Formula, Space group, Case, Functional, EA [eV]
Y2Ba2O5 (100), "C2/m, no. 12", "terminated by O over Ba, from the bulk band edges", hybrid DFT (HSE06), -0.21